Formula  System  Functional  Remark  Result
O vacancy with added N near the amorphous SiO2/amorphous InGaZnO4 interface (model 2)  1.2 Å into the a-InGaZnO4 from interface 1  HISS  one site in one model; shallow levels aren't counted; the defect moves or rebonds away from this site; includes a wider rearrangement of the stack; a more oxidized form may be more stable; its depth differs with its charge  equilibrium charge state for E_F = E_VBM of a-InGaZnO4 5 e
interstitial fluorine near the interface between amorphous Al2O3 and the underlying amorphous InGaZnO4  6.3 Å into amorphous InGaZnO4 from interface 2, bonded to 2 In at charge +1 and to 2 In + 1 Zn at charge -1  HSE06  one site in one model; shallow levels aren't counted; includes a wider rearrangement of the stack; the defect moves or rebonds away from this site; its depth differs with its charge  equilibrium charge state for E_F = E_VBM of a-InGaZnO4 1 e; most stable charge state when E_F lies at the CBM of a-InGaZnO4 -1 e